First-principles data

formula  symmetry  theory  result
GaHfTaO<sub>6</sub>  P312, No. 149  r2SCAN+rVV10  density 8.64 g/cm³; energy above competing phases 78 meV/atom; cohesive energy 6.95 eV/atom
NaAu4In4  I4/m  r2SCAN  density 9.08 g/cm³; energy above competing phases 92 meV/atom; cohesive energy 2.95 eV/atom; states at Fermi level 0.22 per eV per atom